Formula, Space group, Case, Theory, Total spin population on the In atoms [electrons], Total spin population on the Ir atoms [electrons], Total spin population on the O atoms [electrons]
bixbyite In2O3, Ia-3, "Ir on In's site, charge +1, spin 1/2, on the In site with 6 O at a mean 2.18 Å, about Ci symmetry", r²SCAN on HSE06 geometries, 0.02, 0.69, 0.29